{"compound": "Mg+Nb co-substituted HfO2 with the tetragonal P42/nmc structure (cation-site fractions: 3.12% Mg, 6.25% Nb)", "system": "fully relaxed Hf29Nb2MgO64 supercell, one special quasi-random structure", "method": "HSE06 on r2SCAN+rVV10 geometries", "remark": "not checked against measurements", "E_HOMO − E_HOMO(polar Pca2_1 phase), anion-aligned [eV]": -0.19, "CBM relative to the polar Pca21 phase's CBM, anion-aligned [eV]": 0.16}
{"compound": "antipolar orthorhombic (Pbca) ZrO2 with Se on 3.12% of the anion sites", "system": "Zr32O62Se2 supercell, zero stress", "method": "HSE06 on r2SCAN+rVV10 geometries", "remark": "not checked against measurements", "E_HOMO − E_HOMO(polar Pca2_1 phase), anion-aligned [eV]": 0.01, "CBM relative to the polar Pca21 phase's CBM, anion-aligned [eV]": -0.08}
{"compound": "Sc-doped tetragonal (P42/nmc) Hf0.25Zr0.75O2 with Sc on 6.25% of cation sites and compensating vacancies on 1.56% of O sites", "system": "fully relaxed Zr23Hf7Sc2O63 supercell, one special quasi-random structure", "method": "HSE06 on r2SCAN+rVV10 geometries", "remark": "not checked against measurements", "E_HOMO − E_HOMO(polar Pca2_1 phase), anion-aligned [eV]": -0.14, "CBM relative to the polar Pca21 phase's CBM, anion-aligned [eV]": 0.52}
{"compound": "La/H co-substituted tetragonal Hf0.5Zr0.5O2 of space group P42/nmc, with La on 6.25% of cation sites and H on 3.12% of anion sites", "system": "fully relaxed Hf15Zr15La2O62H2 supercell, one special quasi-random structure", "method": "HSE06 on r2SCAN+rVV10 geometries", "remark": "not checked against measurements", "E_HOMO − E_HOMO(polar Pca2_1 phase), anion-aligned [eV]": 0.21, "CBM relative to the polar Pca21 phase's CBM, anion-aligned [eV]": 0.17}
{"compound": "vacancy-compensated antipolar Pbca-HfO2 (12.5 cation% Gd, 6.25 cation% Si, 3.12% of O sites vacant)", "system": "fully relaxed Hf26Gd4Si2O62 supercell, one special quasi-random structure", "method": "HSE06 on r2SCAN+rVV10 geometries", "remark": "not checked against measurements; the polar phase is strongly distorted; 4f levels left out", "E_HOMO − E_HOMO(polar Pca2_1 phase), anion-aligned [eV]": -0.07, "CBM relative to the polar Pca21 phase's CBM, anion-aligned [eV]": -0.07}
{"compound": "tetragonal P42/nmc Hf0.25Zr0.75O2 with Si substituting 3.12% of the cations", "system": "fully relaxed Zr24Hf7SiO64 supercell, one special quasi-random structure", "method": "HSE06 on r2SCAN+rVV10 geometries", "remark": "not checked against measurements", "E_HOMO − E_HOMO(polar Pca2_1 phase), anion-aligned [eV]": -0.13, "CBM relative to the polar Pca21 phase's CBM, anion-aligned [eV]": 0.12}
{"compound": "antipolar orthorhombic (Pbca) HfO2 with Ca on 3.12% of the cation sites and Ta on 6.25% of the cation sites", "system": "stress-free, one quasi-random Hf29Ta2CaO64 cell", "method": "HSE06 on r2SCAN+rVV10 geometries", "remark": "not checked against measurements", "E_HOMO − E_HOMO(polar Pca2_1 phase), anion-aligned [eV]": -0.07, "CBM relative to the polar Pca21 phase's CBM, anion-aligned [eV]": -0.02}
{"compound": "non-polar orthorhombic (Pbcn) HfO2 with N on 3.12% of the anion sites and F on 3.12% of the anion sites", "system": "Hf32O60N2F2 supercell, zero stress", "method": "HSE06 on r2SCAN+rVV10 geometries", "remark": "not checked against measurements", "E_HOMO − E_HOMO(polar Pca2_1 phase), anion-aligned [eV]": 0.21, "CBM relative to the polar Pca21 phase's CBM, anion-aligned [eV]": 0.08}
{"compound": "monoclinic P21/c Hf0.5Zr0.5O2 co-doped with Al (9.38%) and V (9.38%) on the cation sublattice", "system": "fully relaxed Hf13Zr13Al3V3O64 supercell, one special quasi-random structure", "method": "HSE06 on r2SCAN+rVV10 geometries", "remark": "not checked against measurements", "E_HOMO − E_HOMO(polar Pca2_1 phase), anion-aligned [eV]": 0.08, "CBM relative to the polar Pca21 phase's CBM, anion-aligned [eV]": 0.35}